Computed values

| Compound | Symmetry | Case | Functional | Remark | Result |
|---|---|---|---|---|---|
| GdAlSi | P-6m2, #187 | face: (0 0 1) | DFT-r2SCAN | - | area-weighted mean surface energy from the Wulff construction 1.16 J/m2; degree of flatness of the equilibrium particle shape 1.08; elongation of the crystal's equilibrium form 1; Wadell sphericity of the Wulff polyhedron 0.94; 5 nm particle formation energy -0.459 eV atom⁻¹; contribution of {0001} to the surface area of the equilibrium crystal shape (ECS) 2 % |
| BaPdAl(001) | P4/nmm, #129 | - | RPBE | on (001), nearest to Ba and Pd | DFT-RPBE H<sub>2</sub> dissociation barrier starting from the gas-phase molecule 0.29 eV; E<sub>TS</sub> for H<sub>2</sub> dissociation in RPBE 0.29 eV |
| 6 µm zinc-blende BN layer doped at 1×10¹⁶ cm⁻³ | - | - | VASP (mBJ) | an upper limit | log10(J<sub>tunnel</sub>) at V<sub>BR</sub> -20 A/cm² |
| AlSb grown in a hydrogen ambient (10^−1 bar, 800 °C, anion share 0.9) with Zn at a doping level of 10^18.8 cm⁻³ and given a post-growth anneal at 400 °C | - | - | VASP (PBEsol with hybrid band edges) | - | log10 p (cm^-3) 18.79; acceptor binding energy 0.0335 eV; supersaturation Δμ -0.519 eV |